Computed values

With TASK, we obtain for interstitial sodium near the interface of SiO2 on Si3N4 (host a-Si3N4, depth from interface 2: 4.4 Å, bonded neighbors: 4 N at q = +1, 4 N at q = -1) (remark: one site in one model; shallow levels aren't counted) a lowest-formation-energy charge state with the Fermi level at the valence band edge of amorphous Si3N4 of 1 e and a q at EF = E_CBM of amorphous Si3N4 of -1 e. With r2SCAN, we obtain for H interstitial near the amorphous Al2O3/amorphous Si3N4 interface (d = 0.5 Å from interface 2 into a-Al2O3, bonding: 1 O (q = +1), 2 Al (q = -1)) (remark: one site in one model; shallow levels aren't counted; its depth differs with its charge) a lowest-formation-energy charge state with the Fermi level at the valence band edge of amorphous Si3N4 of 1 e and a q at EF = E_CBM of amorphous Si3N4 of -1 e.